Calculated properties

Compound, Space group, Case, Method, Remark, Result
CuNaS, P63/mmc, -, GGA-PBEsol, -, directional harmonic mean hole mass ⟨1/mh*⟩⁻¹ 0.174 m_e
CsKI2O6, Pm, -0.75% biaxial strain in the (001) plane, vdW-DF-cx, -, calculated band gap 2.8 eV
C10H16N2O2, P-1, P = 0.5 GPa, HSE06+D3(BJ), -, calculated band gap 4.2 eV
GaNi3, I4/mmm, -, SOGGA11, "doubtful: the average over energy may be far from the value at the Fermi level itself, and can even change the other way", DOS within ~0.2 eV of EF 1.549 states/eV per atom
NNbO2Pb, P4/mmm, P = 3 GPa, WC, -, calculated band gap 0.0 eV
Ti4CuAl, P4/mmm, -0.75% biaxial strain in the (110) plane, r²SCAN, -, strain perpendicular to the (110) plane 0.799 %
Mg3SSe2TeZn, Amm2, -, HSE, -, effective mass of electrons 0.21 m_e
As3Ga6P2Sb, Cm, +2% axial strain in the [001] direction, GFN1-xTB (tight binding), -, cell volume per atom 26 Å³/atom
FePt2Zn, P4/mmm, -, PET-OMat-S (machine-learned potential), -, cell volume per atom 14 Å³/atom
Cd6HgS7, R3m, -, Stillinger-Weber (force field), without LO-TO splitting, highest-frequency Γ mode without LO–TO splitting 382 cm-1
AlMnO6Sc2, R3, -, PBEsol+DMFT, -, largest lasting magnetic moment of any d shell in the paramagnetic regime 3.872 Bohr magnetons; largest instantaneous d-electron local moment 3.950 Bohr magnetons
AuCoS2, P63/mmc, -, GGA-PBEsol, doubtful: the gap is so narrow that the bands may be crossed or inverted, calculated Eg^dir 0.692 eV